Computed values

With PBEsol, we obtain for the O_F defect in F₆InNaTi (P312, No. 149) (on 1 of 18 sublattice sites) a ΔE_sub of 2.31 eV.
Calculations on the La₃NiSi₃(010) surface (Imm2, No. 44) (film thickness 8.7 Å) with r²SCAN yield a DOS within ~0.2 eV of E_F of 0.959 states/eV per atom.
Calculations on the Cr_Ir⁰ defect in Al₂CrIr (Fm3̄m, No. 225) (supercell size: 32 atoms, reference: pure elements) with HSE06 (remark: doubtful: it includes the strain energy of another functional's geometry) yield a defect formation energy of 3.06 eV.
Calculations on a neutral Ti vacancy (next to 4 Al, 6 Cu and 4 Ti) in Ti2CoCu3Al2 (Pm) (32-atom cell) with r²SCAN yield a DOS within ~0.4 eV of E_F of 0.595 states/eV per atom.
Calculations on the Ga₃La(001) surface (C2/m, No. 12) (film thickness 13.9 Å) with HSE06 yield a DOS within ~0.2 eV of E_F of 0.267 states/eV per atom.
With HSE06, we obtain for the Pb_Tl defect (site 1 of 2) in Br₄STl₆ (P4/mnc, No. 128) (on 1 of 24 sublattice sites) (remark: doubtful) a net spin magnetisation per cell of 1 Bohr magnetons.
With OFR2, we obtain for a neutral H interstitial in Sr2Rh4CuSb3 (P-4m2) (30-atom cell, from the pure elements) (remark: doubtful: it includes the strain energy of another functional's geometry) a defect formation energy of -0.24 eV.
Calculations on ordered AlP₀.₄As₀.₂Sb₀.₄ (Imm2, No. 44) with PET-OMAD-S (machine-learned potential) yield an arithmetic mean of the Voigt and Reuss shear moduli of 34.91 GPa, an E_Hill of 88.74 GPa, a VRH Poisson's ratio of 0.271, a calculated Vickers hardness (empirical relation) of 5.272 GPa, a polycrystalline P-wave velocity of 5.588 km s⁻¹ and a transverse sound velocity v_t of the polycrystalline aggregate of 3.132 km s⁻¹.
With PBEsol, we obtain for CuF₃Tl (I4/mcm, No. 140) a lowest optical-branch frequency at the BZ center (negative for an imaginary mode) of 52.27 cm-1.
With rVV10, we obtain for a sheet of Sn2Pt2SSe7 (Cm) (2 layers) a directionally averaged hole effective mass (harmonic mean) of 0.616 m₀.
With SOGGA, we obtain for the Ag₂Al₂Ba(100) surface (P4/nmm, No. 129) (film thickness 9.2 Å) a workfunction of 3.31 eV.
Calculations on the CdSnTe₄Zn₂(100) surface (I4̄, No. 82) (film thickness 9.8 Å) with LDA (remark: doubtful: it includes the strain energy of another functional's geometry) yield a surface energy γ of 0.38 J/m².